Simulation summary

Compound	Space group	Case	Method	Remark	Axial part (A∥ − A$_{iso}$)/2 of the niobium-93 hyperfine tensor [MHz]
monoclinic ZrO2	P21/c	F on O's site next to Nb on Zr's site, charge +1, spin 1/2, on the O site with 3 Zr at a mean 2.09 Å, about C1 symmetry, nucleus: Nb with 6 O at 1.99 to 2.22 Å and 1 F at 2.23 Å, part of the defect and with the most spin	PBEsol on HSE06 geometries	transition-metal guests' couplings missed their lab check; the orbital term is left out, and may be large	-98.2
monoclinic HfO$_{2}$	-	($\mathrm{Nb_{Hf}}$ + $\mathrm{F_{i}}$) complex, charge -2, spin 1, about C1 symmetry, nucleus: Nb with 7 O at 2.07 to 2.33 Å, part of the defect and with the most spin	r²SCAN on HSE06 geometries	transition-metal guests' couplings missed their lab check; the orbital term is left out, and may be large; in a test radical the isotropic part was over 25% off the all-electron value	17.1